Experimentally, undoped SnSrO3 (orthorhombic perovskite, Pnma) has a band gap of 4.27 eV (indirect). When the point defect N_O (site 1 of 4) in SnSrO3 [C2221, #20] (1 of 24 replaced) is calculated with HSE06 hybrid DFT (remark: doubtful), the calculated largest gap near EF is 1.755 eV. When the (001) surface of Lu2Te3 [Fddd, #70] (film 18.9 angstroms in thickness) is calculated with HSE06 hybrid DFT, the conduction band minimum below the vacuum level is 3.87 eV. When the (100) surface of SnZnCs2Te4 [I-42m, #121] (film 4.5 angstroms in thickness) is calculated with r2SCAN meta-GGA, the calculated smallest direct gap is 1.798 eV. We ran DFT-LDA on the (110) surface of Al4Ni2RhIr [P4/mmm, #123] (film 6.2 angstroms in thickness) and found that its work function φ is 4.89 eV. We ran HSE06 hybrid DFT on Sc substituting for Sr in Sr2ZnWO6 [I4/m] (1 in 6) (remark: doubtful: the cell's symmetry or starting geometry may have kept it from a lower structure) and found that its calculated largest gap near EF is 3.637 eV. When Ta2CuO6 [Imm2, #44] is calculated with N12, the largest on-site spin moment is 0.524 μB. When a neutral O interstitial in K2NaInBr4 [P2/m] (32-atom cell) is calculated with HSE06 hybrid DFT, the calculated largest gap near EF is 2.948 eV and the calculated E_LUMO − E_HOMO is 2.948 eV. When AlV4Se8 [F-43m, #216] is calculated with PET-OMat-S (machine-learned potential), the volume is 20.5 Å³/atom. We ran r2SCAN meta-GGA on MoN [P3m1] and found that its DOS near EF (about ±0.4 eV) is 0.552 states/eV per atom. When the (010) surface of Zn3HgCdTe5 [Cm, #8] (film 8.8 angstroms in thickness) is calculated with PBEsol+D3(BJ), the IP is 5.19 eV. When the (100) surface of NbTiCN [C2/m, #12] (film 8.7 angstroms in thickness) is calculated with DFT (PBEsol), the work function φ is 3.33 eV. We ran HISS+SOC on a (010)-oriented slab of LaPTe (around 8 Å in thickness, indices relative to the ordered structure's axes) and found that its conduction band minimum below the vacuum level is 4.27 eV.